Simulation summary

Crystal; System; Theory; Remark; Result
otherwise clean Si(001)-2×1, calculated in a cell of four dimers; reaction H* + H* → H2(g) (recombinative desorption) at neighbouring atoms of two dimers in one row (Si-H and Si-H), slab model with a 1.18 nm² lateral cell; transition-state theory on HSE06-D3(BJ)//r2SCAN+rVV10; "r2SCAN+rVV10 missed its lab check on barriers; a bare dimer is flat rather than buckled in some state; a state with two lone dangling bonds may have a lower, spin-polarized form; an unconfirmed saddle"; "log10(k/s⁻¹) at 400 °C -2.1; log10(k/s⁻¹) at 600 °C 1.7; log10(k/s⁻¹) at 800 °C 4.1; log10(k/s⁻¹) at 1000 °C 5.7"
otherwise H-saturated Si(001)(2×1); "reaction SiHCl3(g) → SiCl3* + H* (dissociative adsorption; SiCl3 goes to the Si atom and H to the Ge atom) at the two atoms of one dimer (bare Si and bare Ge), slab model with a 2.36 nm² lateral cell"; transition-state theory on ωB97M-V//r2SCAN+rVV10; r2SCAN+rVV10 missed its lab check on barriers; "lg(k/s⁻¹), adsorbed state → TS, at 800 °C 8.3; lg(k/s⁻¹), adsorbed state → TS, at 1000 °C 8.9"
4H-SiC(0001), with one H on each top Si atom; reaction Si-H* + HfCl4 → Si-HfCl3* + HCl (ligand exchange on a hydrogen-ended surface), slab model with a 0.98 nm² lateral cell; transition-state theory on rev-vdW-DF2//r2SCAN+rVV10; "not checked against measurements; on the hexagonally stacked one of this polytype's two terraces"; "lg(k/s⁻¹), adsorbed state → TS, at 300 °C -11.2; lg(k/s⁻¹), adsorbed state → TS, at 400 °C -7.7"
α-cristobalite SiO2(101) with 4.9 single silanols per nm²; reaction O-H* + SiMe(OMe)3 → O-SiMe(OMe)2* + MeOH (first ligand exchange), 1.63 nm² cell; transition-state theory on r2SCAN+rVV10; "this method missed its lab check on barriers; a higher saddle may lie on the way"; "lg(k/s⁻¹), adsorbed state → TS, at 100 °C -1.8; lg(k/s⁻¹), adsorbed state → TS, at 200 °C 1.0; lg(k/s⁻¹), adsorbed state → TS, at 300 °C 2.7; lg(k/s⁻¹), adsorbed state → TS, at 400 °C 4.0"
clean Si(001)-2×1 with +1.5% in-plane biaxial strain; "reaction As (second layer) + Si (top layer) → As (top layer) + Si (second layer) (direct exchange between the top two layers; the two bonded atoms swap places directly, with no adatom or vacancy to help), slab model with a 2.44 nm² lateral cell"; transition-state theory on r2SCAN+rVV10; "not checked against measurements; a bare dimer is flat rather than buckled in some state; its electronic state is in doubt; on this stretched face a flat dimer may be lower"; "log10(k/s⁻¹) at 400 °C 4.2; log10(k/s⁻¹) at 600 °C 6.2; log10(k/s⁻¹) at 800 °C 7.4; log10(k/s⁻¹) at 1000 °C 8.2"
β-Si3N4(0001) with F and NH coverages of 6.0 and 6.0 nm⁻²; "etch step (*N)2SiF2 + HF(g) → (*N)SiF3 + *NH (HF breaking the Si-N back bond; once the site has reacted with 1 HF; the site also has a dative bond to *NH2), simulation box with 1.50 nm² in-plane area"; transition-state theory on HSE06-D3(BJ)//r2SCAN+rVV10 with a ωB97M-V cluster correction; "r2SCAN+rVV10 missed its lab check on barriers; a lower adsorbed state, with the proton already passed, may exist"; "log₁₀[k(25 °C)/s⁻¹] for reaction from the adsorbed complex -4.9; log₁₀[k(250 °C)/s⁻¹] for reaction from the adsorbed complex 2.3; log₁₀[k(600 °C)/s⁻¹] for reaction from the adsorbed complex 6.1"